Calculated properties

formula  space group  functional  result
Li₂HfS₃  C2/c, monoclinic  r2SCAN shifted to the HSE06 gap  refractive index in the long-wavelength limit 2.56; ε_inf 6.53; index of refraction at 589 nm 2.76; Δn(λ → ∞) 0.128; optical anisotropy Δn (589 nm) 0.185; direct absorption onset at α = 1 μm⁻¹ 2.90 eV
CrMnAu₂  I4̄m2, tetragonal  r2SCAN meta-GGA  minimum Cr–Au interatomic distance 2.79 Å; minimum Mn–Au interatomic distance 2.79 Å
TlCrPuO₆  P3̄1c, trigonal  r2SCAN+U  saturation magnetic polarisation Js 0.51 T
Ba₃Y₂O₅Cl₂  I4/mmm, tetragonal  r2SCAN meta-GGA  11 component of the elastic stiffness tensor in Voigt notation 136 GPa; 12 component of the elastic stiffness tensor in Voigt notation 72.9 GPa; 13 component of the elastic stiffness tensor in Voigt notation 37.0 GPa; 33 component of the elastic stiffness tensor in Voigt notation 99.5 GPa; 44 component of the elastic stiffness tensor in Voigt notation 25.0 GPa; 66 component of the elastic stiffness tensor in Voigt notation 58.7 GPa
MgPt₂Cu  P4/mmm, tetragonal  r2SCAN meta-GGA  electronic density of states at the Fermi level N(EF) 0.41 per eV per atom
PtIn₆Ge₂O₉  Fm3̄m, cubic  GW (G0W0 from r2SCAN)  calculated direct band gap 2.93 eV; quasiparticle residue at the top of the valence band 0.79; CBM quasiparticle weight Z 0.79; calculated band gap including spin-orbit coupling 2.78 eV; calculated Eg^dir (with SOC) 2.85 eV
Rb₂AcUS₄  P2/m, monoclinic  HSE06 hybrid DFT  calculated energy gap 1.00 eV
Ca₂Au₃Zn  Cm, monoclinic  r2SCAN meta-GGA  wavelength of the dip in R(λ) 590 nm; reflectance at the local minimum of the reflection spectrum 49 %